Computed values

According to r2SCAN+rVV10, trigonal InGeTe3 (P-31m, No. 162) has a density of 5.94 g/cm³ and a cohesive energy of 3.11 eV/atom.

At the r2SCAN+rVV10 level, LiGeON (Pca21) shows a density of 4.23 g/cm³, an energy above competing phases of -12 meV/atom and a cohesive energy of 4.69 eV/atom.

According to r²SCAN, Sn(SeO3)2 (P21/c) has a density of 4.57 g/cm³, an energy above competing phases of -43 meV/atom and a cohesive energy of 3.95 eV/atom. As measured, it has a density of 4.68 g/cm³ (β, monoclinic, single crystal, calculated from X-ray cell).

At the r²SCAN level, monoclinic NaAsS2 (C2/c, No. 15) shows a density of 2.97 g/cm³ and a cohesive energy of 3.16 eV/atom. Measurements on NaAsS2 (monoclinic, P21/c) find a density of 2.86 g/cm³ (directly measured density).

At the r²SCAN level, ErNb4C5 (I4/m) shows a density of 8.39 g/cm³, an energy above competing phases of 29 meV/atom and a states at Fermi level of 0.30 per eV per atom.

At the r2SCAN+rVV10 level, orthorhombic MnAs2 (I212121, No. 24) shows a density of 5.24 g/cm³, an energy above competing phases of 169 meV/atom and a cohesive energy of 3.33 eV/atom.

According to r²SCAN, Pd2AgBi (Fm-3m) has a density of 12.10 g/cm³, an energy above competing phases of 17 meV/atom, a cohesive energy of 3.53 eV/atom and a states at Fermi level of 0.34 per eV per atom.

At the r²SCAN level, tetragonal ScNaTe2 (I41/amd, No. 141) shows a density of 4.73 g/cm³, an energy above competing phases of 84 meV/atom and a cohesive energy of 3.74 eV/atom.

At the r²SCAN level, hexagonal NiLa2GeP (P63/mmc, No. 194) shows a density of 6.12 g/cm³, an energy above competing phases of 33 meV/atom, a cohesive energy of 5.11 eV/atom and a states at Fermi level of 0.52 per eV per atom.

At the r2SCAN+rVV10 level, cubic BiNa (Pm-3m, No. 221) (ISPIN = 1) shows a density of 7.05 g/cm³, a cohesive energy of 2.14 eV/atom and a states at Fermi level of 0.384 per eV per atom. Experimentally, BiNa (P4/mmm) has a density of 6.65 g/cm³ (X-ray).

According to r²SCAN, orthorhombic TiO2 (titanium dioxide) (Cmmm, No. 65) has a density of 4.05 g/cm³ and a cohesive energy of 6.74 eV/atom. Experiment gives TiO2 (phase not stated) a density of 4.24 g/cm³ (given as specific gravity). Experiment gives TiO2 (tetragonal) a cohesive energy of 6.581 eV per atom (atomization energy at 0 K).

At the r²SCAN level, cubic LiH (lithium hydride) (Fm-3m, No. 225) shows a density of 0.82 g/cm³ and an energy above competing phases of -133 meV/atom. Measurements on it find a density of 0.78 g/cm³ (cubic, 298 K).

At the r²SCAN level, tetragonal VZr2Sb (I-42m, No. 121) (ISPIN = 1) shows a density of 7.20 g/cm³, a cohesive energy of 4.96 eV/atom and a states at Fermi level of 1.092 per eV per atom.

At the GGA-PBE level, PtInGa (F-43m) shows a density of 10.24 g/cm³, an energy above competing phases of 50 meV/atom, a cohesive energy of 3.97 eV/atom and a states at Fermi level of 0.41 per eV per atom.

According to r2SCAN+D4, GeSbTe2I (P-3m1) has a density of 5.79 g/cm³ and an energy above competing phases of 17 meV/atom.

At the r²SCAN level, cubic Al3Sc5O12 (Ia-3d, No. 230) shows a density of 3.83 g/cm³, an energy above competing phases of 84 meV/atom and a cohesive energy of 6.82 eV/atom.